Calculated properties

indium gallium zinc oxide (InGaZnO₄) in P2/m, Al-vacancy pair (AlGa–VO), Ga and Zn ordered in rows, charge 0, on the O site with 2 Ga at 1.88 to 2.15 Å and 2 Zn at 1.97 Å, atom: O with 1 Al at 1.76 Å, 2 Zn at 2.00 to 2.01 Å and 1 Ga at 2.23 Å, 1.8 Å from the defect / r2SCAN ΔSCF (remark: such values missed their lab check) / O 1s core-level shift relative to the same site in the perfect crystal: -0.03 eV / O 1s binding energy minus its site-averaged value in the defect-free lattice: 0.05 eV / O 1s BE shift due to initial-state effects, relative to the same lattice site in the pristine bulk: -0.09 eV / final-state contribution to the O 1s core-level shift relative to the same site in the perfect crystal: 0.06 eV